NbW2B in P42/n
functional: r2SCAN
ρ_calc: 14.15 g/cm³
energy above the lowest-energy combination of other phases: 193 meV/atom
crystal binding energy relative to isolated atoms: 7.38 eV per atom
DOS at the Fermi level: 0.53 per eV per atom

Lu6WO12 in R-3
functional: HSE06
magnetic moment: 0.00 μB per atom